Computed values

formula & case & theory & remark & result \\
\hline
reaction MoO2(acac)2* → MoO(acac)2* + O* on Mo(110) precovered with 9.1 CO per nm² & 1.75 nm² cell, acac: acetylacetonate & rev-vdW-DF2 & the barrier may be too high, as the path starts above the reactants' lowest state & Mo-O bond length in the transition state (breaking bond) 2.84 angstrom; ν$_{imag}$ of the transition state (magnitude, slab frozen) 109 cm⁻¹; net adsorbate charge at the transition state from Bader analysis -2.06 e; ZPE(TS) − ZPE(reactant state) -0.04 eV \\
the reaction MoOI2* → MoI2* + O* on Si-terminated Mo5Si3(110) & - & rev-vdW-DF2 & the saddle has no imaginary mode on a rigid slab & Mo-O bond length in the transition state (breaking bond) 2.88 angstrom; net adsorbate charge at the transition state from Bader analysis -1.15 e; ZPE(TS) − ZPE(reactant state) -0.02 eV \\